First-principles data

r²SCAN run on Ba3O6P2 (space group R-3m, rhombohedral), no spin finished: calculated band gap Eg = 2.1 eV
r²SCAN run on NaInSn2 (space group P212121), neutral In vacancy finished: vacancy-induced change in total magnetic moment = 0.30 μB
r2SCAN+U run on O9V3Zr (space group Cc, monoclinic) (remark: the magnetic order is undecided) finished: magnetization M = 0.1 Bohr magnetons per atom
r2SCAN+rVV10 run on LiTeBr4 (space group Cccm), (011) surface finished: ionisation energy = 6.3 eV
r2SCAN+rVV10 run on BF7Sn2(001) surface (space group Pnma, orthorhombic) finished: ionisation energy = 6.9 eV
r²SCAN run on Ga2Hf5N3 (space group R-3m, rhombohedral), dilute solid solution of phosphorus finished: solution energy of P on the N site = -0.56 eV, solution energy of P on the N site at saturation = 1.69 eV, volume change per P atom substituting for N = 12.8 Å^3
r²SCAN run on ScRhTe (space group F-43m) finished: mass density = 7.41 g/cm3, E_hull (compound itself excluded from the hull) = -83 meV/atom, cohesive energy (E_coh) = 5.10 eV atom⁻¹
r²SCAN run on Ca3Ga2N4(110) surface (space group C2/c, monoclinic) finished: specific surface energy = 1.2 J m⁻²
r²SCAN run on Ni3O4(201) surface (space group Cmmm, orthorhombic) finished: specific surface energy = 1.2 J m⁻²
the study of adsorption in HSE06 (starting from r2SCAN's structures) run on C2Hf8N3(20-1) surface (space group C2/m, monoclinic) finished: HSE06 adsorption energy of H = -1.27 eV, HSE06 adsorption energy of N = -2.34 eV, ΔΔE_ads(H − N) from HSE06 hybrid DFT = 1.07 eV
r²SCAN run on Ca2Sn3O8 (space group C2/m) finished: vertical energy gap from the conduction band edge to the next band up = 3.38 eV, minimum splitting between the top two valence bands near the VBM = 0.00 eV, minimum eigenvalue of the hole effective-mass tensor = 3.35 m_0, maximum eigenvalue of the hole effective-mass tensor = 21.85 m_0, depth of the highest opposite-spin valence state below the valence band maximum = 0.00 eV, energy separation between the highest and second-highest valence bands at the VBM k-point = 0.23 eV
r²SCAN run on Hf3Tl (space group I4/mmm), (101) surface finished: specific surface energy = 1.9 J m⁻²
r²SCAN run on BCeIr2 (space group P6_222, hexagonal) (remark: the magnetic order is undecided) finished: maximum local magnetic moment = 0.40 μB, volume magnetization μ0M = 0.07 T, spin polarization ratio at the Fermi energy (absolute value) = 50 %, FM stabilisation energy against the most favourable competing order = 2 meV per magnetic atom
r2SCAN+rVV10 run on Sb2Sc3 (space group P4/nmm, tetragonal) finished: average volume per atom = 24 Å³/atom
r2SCANh run on As7Ga17O42 (space group P1, triclinic), no spin finished: average volume per atom = 12 Å³/atom
r2SCANh run on BC15Mg32 (space group Im-3m, cubic) finished: calculated band gap Eg = 0.0 eV